DFT results

Within optB88-vdW, Sr6Te3S2Se (C2) (remark: doubtful: it includes the strain energy of another functional's geometry) is found to have a formation energy of -2.06 eV per atom.
Au2Tl2Se3S (Amm2) was studied in PET-OMat-S (machine-learned potential), where its formation energy equals -0.23 eV per atom.
NaCs2AsCl6 (Fm-3m) was studied in GGA-PBEsol, where its formation energy equals -1.55 eV per atom.
LiAuSb2 (C2/m) was studied in optB88-vdW, where its formation energy equals -0.24 eV per atom.
GaAl2In2N4As (Imm2) was studied in LDA, where its formation energy equals -0.66 eV per atom.
Pt5CdSb (P4/mmm) was studied in LDA, where its formation energy equals -0.17 eV per atom.
Na2KRbSeS (Imm2) was studied in r2SCAN+SOC, where its formation energy equals -1.29 eV per atom.
NaN3 (R-3m) was studied in r2SCAN+D3(BJ) (remark: doubtful: it includes the strain energy of another functional's geometry), where its formation energy equals -0.16 eV per atom. As measured, it has a formation enthalpy of 22 kJ/mol (298 K).
Rb4SSe (R-3m) was studied in PET-OMAD-S+D3(BJ) (machine-learned potential), where its formation energy equals -1.13 eV per atom.
AlCuO2 (Pna21) was studied in MACE-MPA-0 (machine-learned potential), where its formation energy equals -2.02 eV per atom.
AlGaPd2Cd4 (P-6m2) was studied in r²SCAN, where its formation energy equals -0.35 eV per atom.
Within r2SCAN+SOC, HfSc2Zn (P4/mmm) is found to have a formation energy of -0.19 eV per atom.
Within r²SCAN, CsLiAg2Te2 (P-3m1) is found to have a formation energy of -0.71 eV per atom.
Within LDA, Ag3NiMg2 (R-3m) is found to have a formation energy of -0.06 eV per atom.
Within HSE, Ge5SSe2Te2 (Cm) is found to have a formation energy of -0.11 eV per atom.
Sn2Pb3SeTe4 (I4mm) was studied in r2SCAN+SOC, where its formation energy equals -0.37 eV per atom.
RuPtW2 (Amm2) was studied in GGA-PBEsol, where its formation energy equals -0.05 eV per atom.
Within HSE, K3P (P6/mmm) (remark: doubtful: it includes the strain energy of another functional's geometry) is found to have a formation energy of -0.19 eV per atom.
Within SevenNet-l3i5 (machine-learned potential), Sn2La4Ca2CN (I4/mmm) is found to have a formation energy of -0.76 eV per atom.
Within r²SCAN, ScCoIr2B2 (Cccm) is found to have a formation energy of -0.62 eV per atom.
Ba2Ag5BiSe5S (Cm) was studied in r²SCAN, where its formation energy equals -0.86 eV per atom.
Within r²SCAN, Zn2VNb3C2 (P3m1) is found to have a formation energy of -0.43 eV per atom.
Within LDA, AlInGa2O4F4 (Amm2) is found to have a formation energy of -2.58 eV per atom.
Within PBEsol+D3, AlGa2As3 (Cmc21) (remark: doubtful: it includes the strain energy of another functional's geometry) is found to have a formation energy of -0.36 eV per atom.
RhW4 (R-3m) was studied in optB86b-vdW, where its formation energy equals 0.16 eV per atom.
In5GaP5Bi (Pmm2) was studied in GGA-PBEsol, where its formation energy equals -0.14 eV per atom.
Zn2HgSeTe2 (Imm2) was studied in HSE, where its formation energy equals -0.54 eV per atom.
Within r2SCAN+rVV10, TlYTe2 (R3m) is found to have a formation energy of -1.23 eV per atom.
In2Si2Te3S3 (Cm) was studied in BEEF-vdW, where its formation energy equals -0.41 eV per atom.
Within BLYP, LaNa2Ba (P4/mmm) is found to have a formation energy of 0.15 eV per atom.
Within optB88-vdW, InCaN (P4/nmm) is found to have a formation energy of -0.87 eV per atom.
Ga2S2Te (Cc) was studied in PET-MAD-S 1.6 (machine-learned potential), where its formation energy equals -0.67 eV per atom.